Compound & Symmetry & Theory & Remark & Result \\
\hline
monoclinic Co1 Cu1 La2 & P21/m, No. 11 & r2SCAN meta-GGA & metallic, and in good metals electrons carry most of the heat & bulk modulus divided by modulus of rigidity 3.35; longitudinal wave velocity 2.92 km/s; transverse speed of sound 1.35 km/s; average acoustic velocity 1.52 km/s; Debye temperature TD 157 K; κph,min 0.38 W/(m K) \\
Na4Ni5(PO4)2(P2O7)2 & P21/c & r2SCAN+U & - & nickel 3d occupation number per atom 8.2; occupied Ni 3d band center relative to the valence band maximum -2.53 eV; phosphorus 3p occupation number per atom 1.1; occupied P 3p band center relative to the valence band maximum -5.64 eV; oxygen 2p occupation number per atom 5.1; occupied O 2p band center relative to the valence band maximum -3.41 eV \\
ZrFeIr & Imma & r2SCAN meta-GGA & - & plasma frequency 2.81 eV; √⟨v_F²⟩ 3.04 ×10⁵ m/s; bulk resistivity × electron mean free path 20.2 ×10⁻¹⁶ Ω m²; ωp,min 2.53 eV; ħω_p (max) 3.04 eV; resistivity–mean free path product along the best axis 17.7 ×10⁻¹⁶ Ω m² \\
tetragonal Ce1 Ga5 Pd1 & P4/mmm, No. 123 & r2SCAN meta-GGA & - & heat of formation -0.5 eV atom⁻¹ \\
monoclinic Ag1 Cr1 F6 Sr1 & P21/c, No. 14 & r2SCAN+U & - & average Bader volume of Ag 18.1 Å³; average Bader volume of Sr 17.1 Å³; average Bader volume of Cr 7.4 Å³; average Bader volume of F 14.0 Å³ \\
monoclinic Cd5 Cl12 Ge1 & C2/m, No. 12 & r2SCAN+rVV10 & - & calculated band gap 3.3 eV \\
tetragonal Co1 Ni4 Pt3 & P4/mmm, No. 123 & r2SCAN meta-GGA & - & shortest Co–Ni distance 2.43 Å; shortest Ni–Pt distance 2.61 Å \\
tetragonal Pd7 Ta1 & I4/mmm, No. 139 & r2SCAN meta-GGA & - & plasma frequency 3.83 eV; √⟨v_F²⟩ 5.06 ×10⁵ m/s; bulk resistivity × electron mean free path 18.2 ×10⁻¹⁶ Ω m²; ωp,min 3.67 eV; ħω_p (max) 3.91 eV; resistivity–mean free path product along the best axis 17.7 ×10⁻¹⁶ Ω m² \\
tetragonal Mn2 Pt1 Ti3 & P4/mmm, No. 123 & r2SCAN meta-GGA & - & bare Drude plasma energy 3.37 eV; minimum unscreened plasma energy over polarizations 2.73 eV; lowest volume plasmon energy Ep 10.76 eV; solar absorptance of an opaque sample 40 %; VLT (10 nm film) 13 %; spectral width of the indefinite-permittivity range 0.00 eV \\
tetragonal Ag3 Ba2 Sn4 Zn1 & P-4m2, No. 115 & r2SCAN meta-GGA & - & elastic constant C11 80.1 GPa; elastic constant C12 34.0 GPa; elastic constant C13 44.2 GPa; elastic constant C33 82.0 GPa; elastic constant C44 19.2 GPa; elastic constant C66 24.1 GPa \\
tetragonal Au1 Ga2 Ni1 Te4 & I-4, No. 82 & r2SCAN+rVV10 & - & Ni 3d contribution to N(EF) in states per eV per Ni atom 0.85; Au 5d contribution to N(EF) in states per eV per Au atom 0.058; Ga 4s contribution to N(EF) in states per eV per Ga atom 0.025; Ga 4p contribution to N(EF) in states per eV per Ga atom 0.027; Te 5s contribution to N(EF) in states per eV per Te atom 0.010; Te 5p contribution to N(EF) in states per eV per Te atom 0.13 \\
monoclinic Nb1 Pd8 Ta2 & C2/m, No. 12 & r2SCAN meta-GGA & - & average imaginary part of the interband relative permittivity (800–2500 nm) 39 \\